Simulation summary

When Ca6S5Se (C2/m) (-3% uniaxial strain along [100], other dimensions held) is calculated with PBEsol (remark: without LO-TO splitting), the highest zone-center phonon frequency is 287 cm-1.
We ran BEEF-vdW on BaTiP2O8 (P-3m1) (remark: without LO-TO splitting) and found that its highest zone-center phonon frequency is 1140 cm-1.
When ordered Ba0.5Sr0.5CuSF (P4mm) is calculated with r²SCAN+D4 (remark: without LO-TO splitting), the highest zone-center phonon frequency is 314 cm-1.
We ran PET-OMat-S (machine-learned potential) on TiMoSi2C4 (P3m1) (remark: without LO-TO splitting) and found that its highest zone-center phonon frequency is 759 cm-1.
We ran SevenNet-l3i5 (machine-learned potential) on FeCo4Mn (P3m1) (remark: without LO-TO splitting) and found that its highest zone-center phonon frequency is 420 cm-1.
We ran r2SCAN on In2Ga2P3Sb (R3m) (on the lattice of In2Ga2As3Sb) (remark: without LO-TO splitting) and found that its highest zone-center phonon frequency is 324 cm-1.
We ran r2SCAN on LiLa2TaS4O2 (P1) (remark: without LO-TO splitting) and found that its highest zone-center phonon frequency is 665 cm-1.
When NbIrCuAl (F-43m) is calculated with PET-OMAD-S (machine-learned potential) (remark: without LO-TO splitting), the highest zone-center phonon frequency is 276 cm-1.
We ran PBEsol on TiSiC2 (P3m1) (remark: without LO-TO splitting) and found that its highest zone-center phonon frequency is 722 cm-1.
When Sr2ZnO2ClBr (I4mm) is calculated with GAM (remark: without LO-TO splitting), the highest zone-center phonon frequency is 474 cm-1.
We ran MACE-MPA-0 (machine-learned potential) on vanadium aluminium carbide MAX phase (-1.5% biaxial strain in the (11-20) plane) (remark: without LO-TO splitting) and found that its highest zone-center phonon frequency is 542 cm-1.
We ran PET-OMat-S (machine-learned potential) on CuAu2InSb2 (P-4m2) (remark: without LO-TO splitting) and found that its highest zone-center phonon frequency is 140 cm-1.